Calculated properties

We ran LAK on B2NAs (P3m1) (remark: doubtful) and found that its average DOS within approximately ±0.4 eV of the Fermi level is 0.175 states/eV per atom.

We ran r²SCAN on LiV₂O₄ spinel ((001)-plane biaxial strain: -0.75%) and found that its average DOS within approximately ±0.4 eV of the Fermi level is 0.330 states/eV per atom, its spin polarisation of the electronic states near the Fermi level is 92.74 %, its maximum spin magnetic moment on a single atom is 1.425 μB, its E(ε) − E(0) is 1.007 meV/atom and its average in-plane stress (σ_xx + σ_yy)/2 (tensile > 0) is -1.790 GPa.